First-principles data

LaI4(001) surface in P-1 by DD-RSH-CAM, as a correction to r²SCAN+rVV10 -> DD-RSH-CAM ionization potential 7.18 eV, electron affinity (EA) from the DD-RSH-CAM hybrid functional 4.50 eV